Simulation summary

Task: estimate the DFT-r2SCAN result for Ra$_3$Np$_2$N$_6$ in I4/mmm, #139.
Answer: DOS at the Fermi level 0.56 per eV per atom